Calculated properties

We ran PBE on Li2CeN2 [P-3m1] and found that its theoretical density is 4.96 g/cm³, its formation energy with respect to competing phases is -136 meV atom⁻¹ and its cohesive energy is 4.60 eV/atom.

When NdCuS₂ [P2₁/c, #14] is calculated with r2SCAN, the theoretical density is 5.66 g/cm³ and the formation energy with respect to competing phases is -35 meV atom⁻¹.

We ran r2SCAN on VCo₂Zn [Fm3̄m, #225] and found that its theoretical density is 8.34 g/cm³, its cohesive energy is 4.05 eV/atom and its density of states at the Fermi level is 0.351 per eV per atom.

We ran PBE on Li₆CuO₂(O₂)₄ [Cm, #8] and found that its theoretical density is 2.78 g/cm³, its formation energy with respect to competing phases is 43 meV atom⁻¹, its cohesive energy is 3.68 eV/atom and its density of states at the Fermi level is 0.24 per eV per atom.

When NiRe2O8 [P-3m1] is calculated with r2SCAN+U, the theoretical density is 5.29 g/cm³ and the formation energy with respect to competing phases is -117 meV atom⁻¹.

We ran PBEsol on strontium metatantalate [P4/mmm, #123] and found that its theoretical density is 7.38 g/cm³.

We ran r2SCAN+rVV10 on LaMoN3 [Pna21] and found that its theoretical density is 7.09 g/cm³ and its cohesive energy is 6.09 eV/atom.

We ran r2SCAN+rVV10 on FeCoSi [P3̄m1, #164] and found that its theoretical density is 7.45 g/cm³, its formation energy with respect to competing phases is 36 meV atom⁻¹, its cohesive energy is 5.28 eV/atom and its density of states at the Fermi level is 0.21 per eV per atom.

When URu₃B₂ [P6/mmm, #191] is calculated with r2SCAN, the theoretical density is 12.09 g/cm³, the cohesive energy is 6.65 eV/atom and the density of states at the Fermi level is 0.54 per eV per atom.

We ran PBE on Si₂O₃F₂ [I2₁3, #199] and found that its theoretical density is 1.47 g/cm³, its formation energy with respect to competing phases is -3 meV atom⁻¹ and its cohesive energy is 5.89 eV/atom.

We ran r2SCAN on HfIrBe [Pnma, #62] and found that its theoretical density is 14.52 g/cm³, its formation energy with respect to competing phases is 58 meV atom⁻¹, its cohesive energy is 6.59 eV/atom and its density of states at the Fermi level is 0.51 per eV per atom.

We ran r2SCAN on Sr₄Ir₅Sn₃ [Amm2, #38] (nonmagnetic calculation) and found that its theoretical density is 10.43 g/cm³, its cohesive energy is 4.78 eV/atom and its density of states at the Fermi level is 0.57 per eV per atom.

When V2O5 (Pmmn) is measured, the cohesive energy is 5.68 eV per atom (atomization enthalpy at 298 K, from measured heats, thermochemical cycle). When V2O5 (shcherbinaite, Pmmn) is measured, the density is 3.36 g/cm³ (synthetic). We ran r2SCAN on vanadium pentoxide [P2₁, #4] and found that its theoretical density is 3.26 g/cm³, its formation energy with respect to competing phases is 50 meV atom⁻¹ and its cohesive energy is 5.79 eV/atom.

When Rb₃Co₃F₁₄ [C2/m, #12] is calculated with r2SCAN+U, the theoretical density is 3.72 g/cm³ and the formation energy with respect to competing phases is 10 meV atom⁻¹.

We ran r2SCAN+U on CCTO (calcium copper titanate) and found that its theoretical density is 5.04 g/cm³ and its formation energy with respect to competing phases is 11 meV atom⁻¹.

In experiments on BaTiO3 (tetragonal, P4mm), the density is 6.08 g/cm³ (293 K). We ran r2SCAN on barium titanate [P4₁, #76] (nonmagnetic calculation) and found that its theoretical density is 5.95 g/cm³ and its cohesive energy is 6.46 eV/atom.